Computed values

Crystal, Symmetry, Functional, Electron density of states mass [m_e], Effective density of conduction states at 300 K [per cm³], Distance to the next conduction band of its spin [eV], Hole mass [m_e], Hole density of states mass [m_e], Effective density of valence states at 300 K [per cm³]
Gd2CF2, "P-3m1, no. 164", r2SCAN meta-GGA, 1.2, 3.2e+19, 0.00, 3.4, 11, 8.8e+20